{"formula": "bare W(100)", "case": "one impact of a neutral 15 eV He atom, incident along the normal, on a line that passes 0.35 Å from W 1.5 Å below the top and 1.87 Å from W 3.1 Å below the top, slab at 0 K, depths below the host's highest atom, negative above it", "xc": "r²SCAN molecular dynamics", "remark": "one trajectory, not a mean", "gain in potential energy (at 0.5 fs) [eV]": 0.11, "gain in potential energy (at 2.9 fs) [eV]": 0.36, "gain in potential energy (at 5.4 fs) [eV]": 0.98, "gain in potential energy (at 7.9 fs) [eV]": 2.22, "gain in potential energy (at 10.6 fs) [eV]": 3.89, "gain in potential energy (at 14.2 fs) [eV]": 13.19}
{"formula": "fluorinated monoclinic HfO₂(1̄11) at a coverage of 18.3 F nm⁻²", "case": "one impact of a neutral 25 eV Ar atom, incident along the normal, aimed at a point 0.1 Å from the highest atom, which is F, on a line that passes 0.08 Å from F 1.8 Å above the top and 0.69 Å from Hf at the top, slab at 0 K, depths below the host's highest atom, negative above it", "xc": "r²SCAN molecular dynamics", "remark": "the total energy wasn't well conserved; one trajectory, not a mean", "gain in potential energy (at 1.2 fs) [eV]": 0.00, "gain in potential energy (at 7.1 fs) [eV]": 0.15, "gain in potential energy (at 13.1 fs) [eV]": 2.06, "gain in potential energy (at 19.9 fs) [eV]": 10.42, "gain in potential energy (at 21.6 fs) [eV]": 12.07, "gain in potential energy (at 55.3 fs) [eV]": 8.26}
{"formula": "Si0.5Ge0.5(100)-(2×1), with one H on each dimer atom, then modified (H replaced by Cl: 6.5 per nm²)", "case": "recoil ejection of Cl from the surface, PKA: outermost Cl with 1 Cl–Ge bond to the surface, E_PKA = 4.014 eV, direction: outward normal, cell: 1.22 nm², temperature: 0 K, one trajectory", "xc": "r²SCAN molecular dynamics", "gain in potential energy (at 13.19 fs) [eV]": 0.99, "gain in potential energy (at 25.17 fs) [eV]": 1.86, "gain in potential energy (at 43.24 fs) [eV]": 2.66, "gain in potential energy (at 66.26 fs) [eV]": 3.14, "gain in potential energy (at 94.08 fs) [eV]": 3.39}
{"formula": "bare Cu(111)", "case": "one impact of a neutral 25 eV Ar atom, incident along the normal, on a line that passes 1.39 Å from Cu at the top and 1.43 Å from Cu at the top, slab at 0 K, depths below the host's highest atom, negative above it", "xc": "r²SCAN molecular dynamics", "remark": "one trajectory, not a mean", "gain in potential energy (at 1.2 fs) [eV]": -0.03, "gain in potential energy (at 7.1 fs) [eV]": 0.01, "gain in potential energy (at 13 fs) [eV]": 0.37, "gain in potential energy (at 19.1 fs) [eV]": 1.90, "gain in potential energy (at 25.5 fs) [eV]": 7.25, "gain in potential energy (at 30.1 fs) [eV]": 13.23}
{"formula": "bare Si(100), with buckled dimers (p(2×2))", "case": "one impact of a neutral 12 eV He atom, incident along the normal, aimed at a point 0.1 Å from the middle of the widest gap between the top atoms, on a line that passes 2.00 Å from Si 1.4 Å below the top and 0.10 Å from Si 2.7 Å below the top, slab at 0 K, depths below the host's highest atom, negative above it", "xc": "r²SCAN molecular dynamics", "remark": "one trajectory, not a mean", "gain in potential energy (at 19.4 fs) [eV]": 2.95, "gain in potential energy (at 23 fs) [eV]": 1.88, "gain in potential energy (at 26.4 fs) [eV]": 2.16, "gain in potential energy (at 29.8 fs) [eV]": 2.51, "gain in potential energy (at 33.2 fs) [eV]": 2.66, "gain in potential energy (at 36.5 fs) [eV]": 2.68}
{"formula": "(0001) facet of a graphite crystal", "case": "one impact of a neutral 56 eV Ar atom, impact along the surface normal, target point offset 0.1 Å from the center of the largest top-layer opening, initial lateral distances 1.32 and 1.36 Å to top C atoms, substrate temperature 0 K, depths referenced to the highest host atom, positive inward", "xc": "r²SCAN molecular dynamics", "remark": "the total energy wasn't well conserved; one trajectory, not a mean", "gain in potential energy (at 188.8 fs) [eV]": 17.05, "gain in potential energy (at 684.5 fs) [eV]": 15.76}
{"formula": "α-quartz SiO2(0001) with 9.7 F per nm²", "case": "recoil ejection of O from the surface, single trajectory, O bonded to 2 Si atoms of the slab and 1.87 Å lower than the highest atom, given 12.62 eV of kinetic energy along the outward normal, 1.44 nm² supercell, T = 0 K", "xc": "r²SCAN molecular dynamics", "gain in potential energy (at 69.94 fs) [eV]": 10.46, "gain in potential energy (at 90.94 fs) [eV]": 10.44, "gain in potential energy (at 114.94 fs) [eV]": 10.30}
{"formula": "bare Pt(111)", "case": "one impact of a neutral 6.8 eV Xe atom, incident at 30° from the normal, on a line that passes 0.61 Å from Pt at the top and 0.42 Å from Pt 2.3 Å below the top, slab at 0 K, depths below the host's highest atom, negative above it", "xc": "r²SCAN molecular dynamics", "remark": "one trajectory, not a mean", "gain in potential energy (at 346.2 fs) [eV]": 1.78}